{"compound": "gas-phase reaction AlMe(OMe)2 → Al(OMe)2 + Me", "method": "r2SCAN-D4//PBE0-D3(BJ)", "remark": "not checked against measurements", "DH_298 (bond dissociation enthalpy) [kJ/mol]": 326.4}